Computed values

Calculations on a (11-20)-oriented RuPdSi4 surface (No. 166) (film 4.0 angstroms in thickness) with DFT (PBE) yield a work function Φ of 4.68 eV.

Calculations on a freestanding sheet of TaSn3Se8 with DFT (r2SCAN) yield a work function Φ of 5.63 eV.

As measured, NiSi (Pnma) has a work function of 4.82 eV. With revPBE, we obtain for a (100)-oriented MnP-type nickel monosilicide surface (film 10.4 angstroms in thickness) a work function Φ of 4.75 eV.

Calculations on a (110)-oriented B2 cobalt aluminide surface (No. 221) (film 6.0 angstroms in thickness) with DFT-LDA yield a work function Φ of 5.06 eV.

Calculations on a freestanding sheet of CuSnO2 (No. 99) (layer count 1) with DFT-LDA (remark: doubtful) yield a work function Φ of 5.54 eV.

With PW91, we obtain for a (101)-oriented Ir2Cu surface (No. 140) (film 8.8 angstroms in thickness) a work function Φ of 5.07 eV.

Calculations on a substitutional niobium impurity at the hafnium site (next to 2 S, 2 Se and 2 Te) in a sheet of Hf2SSe2Te (25% Nb doping) with DFT (PBEsol) (remark: doubtful) yield a work function Φ of 4.82 eV.

Calculations on a (100)-oriented TiMoSi2 surface (No. 31) (film 7.9 angstroms in thickness) with DFT (PBE) yield a work function Φ of 4.31 eV.

Calculations on a (0001)-oriented ilmenite nickel titanate surface (No. 148) (film 13.6 angstroms in thickness) with DFT (PBEsol) yield a work function Φ of 6.78 eV.

Experimentally, Fe2B (I4/mcm) has a work function of 3.3 eV. Calculations on a (101)-oriented surface of diiron boride (Fe2B) (No. 140) (film 6.4 angstroms in thickness) with DFT (PBEsol) yield a work function Φ of 4.43 eV.

Calculations on the (110) surface of Hf2RuNi (P4/mmm) (4.5 Å film) with DFT (PBEsol) yield a work function Φ of 3.60 eV.

Calculations on a (110) film of CoFe (about 12 Å thick, with Ti for the outermost Fe) with DFT (PBEsol) yield a work function Φ of 4.40 eV.